When the gas-phase reaction MoF5(OH) → MoF5 + OH is calculated with a collision-limit estimate on ωB97M(2)//PBE0-D3(BJ) (remark: not checked against measurements), the log10 of an upper bound on the high-pressure rate constant in s⁻¹ (200 °C) is -12.9, the log10 of an upper bound on the high-pressure rate constant in s⁻¹ (300 °C) is -7.5 and the log10 of an upper bound on the high-pressure rate constant in s⁻¹ (400 °C) is -3.7.
When the gas-phase reaction AlMe2(GeH3) → AlMe2 + GeH3 is calculated with a collision-limit estimate on ωB97M(2)//PBE0-D3(BJ) (remark: not checked against measurements), the log10 of an upper bound on the high-pressure rate constant in s⁻¹ (200 °C) is -15.7, the log10 of an upper bound on the high-pressure rate constant in s⁻¹ (300 °C) is -10.0 and the log10 of an upper bound on the high-pressure rate constant in s⁻¹ (400 °C) is -6.1.
We ran a collision-limit estimate on CCSD(T)//PBE0-D3(BJ) on the gas-phase reaction GaEt3(OMe2) → GaEt3 + Me2O (remark: not checked against measurements) and found that its log10 of an upper bound on the high-pressure rate constant in s⁻¹ (200 °C) is 11.7 and its log10 of an upper bound on the high-pressure rate constant in s⁻¹ (300 °C) is 12.7.
When the gas-phase reaction MoCl5(py) → MoCl5 + pyridine (py: pyridine) is calculated with a collision-limit estimate on ωB97M-V//PBE0-D3(BJ) (remark: not checked against measurements), the log10 of an upper bound on the high-pressure rate constant in s⁻¹ (200 °C) is 7.0, the log10 of an upper bound on the high-pressure rate constant in s⁻¹ (300 °C) is 9.0 and the log10 of an upper bound on the high-pressure rate constant in s⁻¹ (400 °C) is 10.4.
When the gas-phase reaction ZnF(OH) → Zn(OH) + F is calculated with a collision-limit estimate on CCSD(T)//PBE0-D3(BJ) (remark: not checked against measurements), the log10 of an upper bound on the high-pressure rate constant in s⁻¹ (200 °C) is -40.2, the log10 of an upper bound on the high-pressure rate constant in s⁻¹ (300 °C) is -30.3 and the log10 of an upper bound on the high-pressure rate constant in s⁻¹ (400 °C) is -23.3.
When the gas-phase reaction Mo(NtBu)2Cl2 → Mo(NtBu)2Cl + Cl is calculated with a collision-limit estimate on ωB97M(2)//PBE0-D3(BJ) (remark: not checked against measurements), the log10 of an upper bound on the high-pressure rate constant in s⁻¹ (200 °C) is -28.0, the log10 of an upper bound on the high-pressure rate constant in s⁻¹ (300 °C) is -20.1 and the log10 of an upper bound on the high-pressure rate constant in s⁻¹ (400 °C) is -14.4.
We ran a collision-limit estimate on r2SCAN-D4//PBE0-D3(BJ) on the gas-phase reaction [LiI]2 → 2 LiI (remark: not checked against measurements) and found that its log10 of an upper bound on the high-pressure rate constant in s⁻¹ (200 °C) is -3.9, its log10 of an upper bound on the high-pressure rate constant in s⁻¹ (300 °C) is -0.4 and its log10 of an upper bound on the high-pressure rate constant in s⁻¹ (400 °C) is 2.0.
When the gas-phase reaction SiMe3Cl → SiMe2Cl + Me is calculated with a collision-limit estimate on CCSD(T)//PBE0-D3(BJ) (remark: not checked against measurements), the log10 of an upper bound on the high-pressure rate constant in s⁻¹ (200 °C) is -23.7, the log10 of an upper bound on the high-pressure rate constant in s⁻¹ (300 °C) is -16.2 and the log10 of an upper bound on the high-pressure rate constant in s⁻¹ (400 °C) is -11.0.
When the gas-phase reaction AlCl(OH)2 → Al(OH)2 + Cl is calculated with a collision-limit estimate on ωB97M-V//PBE0-D3(BJ) (remark: not checked against measurements), the log10 of an upper bound on the high-pressure rate constant in s⁻¹ (200 °C) is -39.1, the log10 of an upper bound on the high-pressure rate constant in s⁻¹ (300 °C) is -29.4 and the log10 of an upper bound on the high-pressure rate constant in s⁻¹ (400 °C) is -22.6.
We ran a collision-limit estimate on PBE0-D3(BJ) on the gas-phase reaction Mo(tBu)F5 → MoF5 + tBu (remark: not checked against measurements) and found that its log10 of an upper bound on the high-pressure rate constant in s⁻¹ (200 °C) is 11.4 and its log10 of an upper bound on the high-pressure rate constant in s⁻¹ (300 °C) is 13.0.
When the gas-phase reaction Cr(C2H4)(CO)5 → Cr(C2H4)(CO)4 + CO is calculated with a collision-limit estimate on ωB97M-V//PBE0-D3(BJ) (remark: not checked against measurements), the log10 of an upper bound on the high-pressure rate constant in s⁻¹ (200 °C) is 4.2, the log10 of an upper bound on the high-pressure rate constant in s⁻¹ (300 °C) is 6.7 and the log10 of an upper bound on the high-pressure rate constant in s⁻¹ (400 °C) is 8.4.
When the gas-phase reaction TiCl(OMe)3 → TiCl(OMe)2 + OMe is calculated with a collision-limit estimate on ωB97M-V//PBE0-D3(BJ) (remark: not checked against measurements; unsure, as CCSD(T) disagrees), the log10 of an upper bound on the high-pressure rate constant in s⁻¹ (200 °C) is -21.1, the log10 of an upper bound on the high-pressure rate constant in s⁻¹ (300 °C) is -14.0 and the log10 of an upper bound on the high-pressure rate constant in s⁻¹ (400 °C) is -8.9.
We ran a collision-limit estimate on CCSD(T)//PBE0-D3(BJ) on the gas-phase reaction GaMe2(Me-amd) → GaMe2 + Me-amd (Me-amd: N,N'-dimethylacetamidinato) (remark: not checked against measurements; the program warned about an electronic state) and found that its log10 of an upper bound on the high-pressure rate constant in s⁻¹ (200 °C) is -28.1, its log10 of an upper bound on the high-pressure rate constant in s⁻¹ (300 °C) is -19.7 and its log10 of an upper bound on the high-pressure rate constant in s⁻¹ (400 °C) is -13.9.
When the gas-phase reaction GeCl3(OCH2CF3) → GeCl3 + OCH2CF3 is calculated with a collision-limit estimate on ωB97M(2)//PBE0-D3(BJ) (remark: not checked against measurements), the log10 of an upper bound on the high-pressure rate constant in s⁻¹ (200 °C) is -20.5, the log10 of an upper bound on the high-pressure rate constant in s⁻¹ (300 °C) is -13.4 and the log10 of an upper bound on the high-pressure rate constant in s⁻¹ (400 °C) is -8.4.
We ran a collision-limit estimate on r2SCAN-D4//PBE0-D3(BJ) on the gas-phase reaction HfMeCl3 → HfCl3 + Me (remark: not checked against measurements) and found that its log10 of an upper bound on the high-pressure rate constant in s⁻¹ (200 °C) is -16.1, its log10 of an upper bound on the high-pressure rate constant in s⁻¹ (300 °C) is -10.2 and its log10 of an upper bound on the high-pressure rate constant in s⁻¹ (400 °C) is -6.1.
When the gas-phase reaction AlCl3(PH3) → AlCl3 + PH3 is calculated with a collision-limit estimate on r2SCAN-D4//PBE0-D3(BJ) (remark: not checked against measurements), the log10 of an upper bound on the high-pressure rate constant in s⁻¹ (200 °C) is 8.3, the log10 of an upper bound on the high-pressure rate constant in s⁻¹ (300 °C) is 9.8 and the log10 of an upper bound on the high-pressure rate constant in s⁻¹ (400 °C) is 10.9.